Calculated properties

LDA on r2SCAN+rVV10 geometries predicts that (Y_Hf, V_O) defect pair at the 180° domain wall parallel to (010) in the polar orthorhombic Pca2₁ phase of HfO$_{2}$ (tetragonal mode flipped at the wall with zero polar-layer shift (local Pbca stacking), total defect charge +1, sites (0, 0, 0) and (0.25, -0.25, -0.25) of the nonpolar prototype cell, 3-fold O site, areal pair density 1/(53 Å²)) (remark: not checked against measurements; uncorrected for its images' field, which can attract the wall) has a defect–wall interaction energy, with attraction counted as positive of 0.004 eV and a defect energy offset between the two domains, magnitude of 0.205 eV.